{"formula": "rutile VO2", "case": "+0.75% shear, axes [001] and [110]", "xc": "DFT-PBE", "density of states within about 0.2 eV of the Fermi level [states/eV per atom]": 0.512, "spin polarisation near the Fermi level [%]": 96.57, "largest spin moment on one atom [μB]": 1.051, "energy relative to the unstrained cell [meV/atom]": 0.221, "shear stress [GPa]": 0.950}
{"formula": "tetragonal Y2AuCuSb4", "sg": "P-4m2, #115", "case": "(001)-plane biaxial strain: +3%", "xc": "DFT-PBEsol", "density of states within about 0.2 eV of the Fermi level [states/eV per atom]": 0.327, "energy relative to the unstrained cell [meV/atom]": 12.74, "mean in-plane stress, positive in tension [GPa]": 3.055}
{"formula": "orthorhombic Ti4VCN4", "sg": "Immm, #71", "case": "(001)-plane biaxial strain: +0.8%", "xc": "DFT-PBEsol", "density of states within about 0.2 eV of the Fermi level [states/eV per atom]": 0.466, "energy relative to the unstrained cell [meV/atom]": 2.296, "mean in-plane stress, positive in tension [GPa]": 4.953}
{"formula": "hcp Lu", "xc": "SCAN", "density of states within about 0.2 eV of the Fermi level [states/eV per atom]": 1.560, "mean Fermi velocity [10⁵ m/s]": 3.243}